We ran r²SCAN on B2 nickel monoaluminide and found that its r2SCAN electron-phonon resistivity at 300 K in the lowest-resistivity direction is 5.48 μΩ cm, its ρ_max/ρ_min over crystal directions in r2SCAN is 1, its ρph(77 K) from Ziman's formula with r2SCAN is 0.76 μΩ cm, its r2SCAN relative temperature coefficient of the electron-phonon resistivity, d(ln ρ)/dT, at 300 K is 0.373 % per K, its r2SCAN Drude scattering time τ at 300 K is 16.8 fs and its intraband plasma energy at the r2SCAN level is 7.30 eV.
When BaPdC3 (P6/mmm) is calculated with r²SCAN, the r2SCAN electron-phonon resistivity at 300 K in the lowest-resistivity direction is 8.62 μΩ cm, the ρ_max/ρ_min over crystal directions in r2SCAN is 42.62, the ρph(77 K) from Ziman's formula with r2SCAN is 2.36 μΩ cm, the r2SCAN relative temperature coefficient of the electron-phonon resistivity, d(ln ρ)/dT, at 300 K is 0.42 % per K, the r2SCAN Drude scattering time τ at 300 K is 21.2 fs and the intraband plasma energy at the r2SCAN level is 4.25 eV.
When ZrCuSiAs (P4/nmm) is calculated with r²SCAN, the r2SCAN electron-phonon resistivity at 300 K in the lowest-resistivity direction is 13.66 μΩ cm, the ρ_max/ρ_min over crystal directions in r2SCAN is 3.27, the ρph(77 K) from Ziman's formula with r2SCAN is 1.61 μΩ cm, the r2SCAN relative temperature coefficient of the electron-phonon resistivity, d(ln ρ)/dT, at 300 K is 0.40 % per K, the r2SCAN Drude scattering time τ at 300 K is 24.8 fs and the intraband plasma energy at the r2SCAN level is 3.33 eV.
When PaIr3 (Pm-3m) is calculated with r²SCAN, the r2SCAN electron-phonon resistivity at 300 K in the lowest-resistivity direction is 6.17 μΩ cm, the ρ_max/ρ_min over crystal directions in r2SCAN is 1, the ρph(77 K) from Ziman's formula with r2SCAN is 1.08 μΩ cm, the r2SCAN relative temperature coefficient of the electron-phonon resistivity, d(ln ρ)/dT, at 300 K is 0.35 % per K, the r2SCAN Drude scattering time τ at 300 K is 23.5 fs and the intraband plasma energy at the r2SCAN level is 5.81 eV.
When cubic RhSrAs (P2_13) is calculated with r²SCAN, the r2SCAN electron-phonon resistivity at 300 K in the lowest-resistivity direction is 51.01 μΩ cm, the ρ_max/ρ_min over crystal directions in r2SCAN is 1, the ρph(77 K) from Ziman's formula with r2SCAN is 9.31 μΩ cm, the r2SCAN relative temperature coefficient of the electron-phonon resistivity, d(ln ρ)/dT, at 300 K is 0.354 % per K, the r2SCAN Drude scattering time τ at 300 K is 17.2 fs and the intraband plasma energy at the r2SCAN level is 2.36 eV.
We ran r²SCAN on tetragonal PdIrLu2 (I4/mmm) and found that its r2SCAN electron-phonon resistivity at 300 K in the lowest-resistivity direction is 6.31 μΩ cm, its ρ_max/ρ_min over crystal directions in r2SCAN is 1.03, its ρph(77 K) from Ziman's formula with r2SCAN is 1.33 μΩ cm, its r2SCAN relative temperature coefficient of the electron-phonon resistivity, d(ln ρ)/dT, at 300 K is 0.344 % per K, its r2SCAN Drude scattering time τ at 300 K is 26.0 fs and its intraband plasma energy at the r2SCAN level is 5.41 eV.
When TiMoS2 (P-6m2) is calculated with r²SCAN, the r2SCAN electron-phonon resistivity at 300 K in the lowest-resistivity direction is 27.60 μΩ cm, the ρ_max/ρ_min over crystal directions in r2SCAN is 1.69, the ρph(77 K) from Ziman's formula with r2SCAN is 5.55 μΩ cm, the r2SCAN relative temperature coefficient of the electron-phonon resistivity, d(ln ρ)/dT, at 300 K is 0.38 % per K, the r2SCAN Drude scattering time τ at 300 K is 6.1 fs and the intraband plasma energy at the r2SCAN level is 4.61 eV.
We ran r²SCAN on orthorhombic dititanium oxide (Pnnm) and found that its r2SCAN electron-phonon resistivity at 300 K in the lowest-resistivity direction is 21.12 μΩ cm, its ρ_max/ρ_min over crystal directions in r2SCAN is 1.79, its ρph(77 K) from Ziman's formula with r2SCAN is 1.69 μΩ cm, its r2SCAN relative temperature coefficient of the electron-phonon resistivity, d(ln ρ)/dT, at 300 K is 0.43 % per K, its r2SCAN Drude scattering time τ at 300 K is 24.4 fs and its intraband plasma energy at the r2SCAN level is 2.81 eV.
When hexagonal Al2La2Br (P6_3/mmc) is calculated with r²SCAN, the r2SCAN electron-phonon resistivity at 300 K in the lowest-resistivity direction is 22.93 μΩ cm, the ρ_max/ρ_min over crystal directions in r2SCAN is 5.54, the ρph(77 K) from Ziman's formula with r2SCAN is 5.79 μΩ cm, the r2SCAN relative temperature coefficient of the electron-phonon resistivity, d(ln ρ)/dT, at 300 K is 0.36 % per K, the r2SCAN Drude scattering time τ at 300 K is 17.1 fs and the intraband plasma energy at the r2SCAN level is 3.01 eV.
When YHg3 (P63/mmc) is calculated with r²SCAN, the r2SCAN electron-phonon resistivity at 300 K in the lowest-resistivity direction is 26.44 μΩ cm.
When CsCo2As2 (I4/mmm) is calculated with r²SCAN, the r2SCAN electron-phonon resistivity at 300 K in the lowest-resistivity direction is 15.36 μΩ cm, the ρ_max/ρ_min over crystal directions in r2SCAN is 10.41, the ρph(77 K) from Ziman's formula with r2SCAN is 3.32 μΩ cm, the r2SCAN relative temperature coefficient of the electron-phonon resistivity, d(ln ρ)/dT, at 300 K is 0.37 % per K, the r2SCAN Drude scattering time τ at 300 K is 24.4 fs and the intraband plasma energy at the r2SCAN level is 3.02 eV.
When hexagonal Au2Ba (P6/mmm) is calculated with r²SCAN, the r2SCAN electron-phonon resistivity at 300 K in the lowest-resistivity direction is 15.49 μΩ cm, the ρ_max/ρ_min over crystal directions in r2SCAN is 2.04, the ρph(77 K) from Ziman's formula with r2SCAN is 4.36 μΩ cm, the r2SCAN relative temperature coefficient of the electron-phonon resistivity, d(ln ρ)/dT, at 300 K is 0.338 % per K, the r2SCAN Drude scattering time τ at 300 K is 15.1 fs and the intraband plasma energy at the r2SCAN level is 4.17 eV.